Simulation summary

Crystal; Case; Functional; Nearest-neighbour Li–O distance, charge state -3 [Å]; off-center displacement of Li (charge state -3) [Å]
tetragonal HfO2; lithium substituting for hafnium; DD-RSH-CAM; 2.16; 0.01